| compound | symmetry | theory | remark | K/μ | P-wave velocity V_P [km s⁻¹] | transverse elastic wave velocity v_t [km s⁻¹] | average elastic wave velocity v_m [km s⁻¹] | Debye temperature [K] | glass limit of κ_lat [W/(m K)] |
|---|---|---|---|---|---|---|---|---|---|
| Li1 Nb1 O6 U1 | P2_1/c, no. 14 | DFT-r2SCAN | - | 1.92 | 5.50 | 3.05 | 3.40 | 424 | 1.1 |
| quasi-skutterudite Sr3Rh4Sn13 | Pm-3n, no. 223 | DFT-r2SCAN | metallic, and in good metals electrons carry most of the heat | 2.19 | 3.99 | 2.13 | 2.38 | 245 | 0.55 |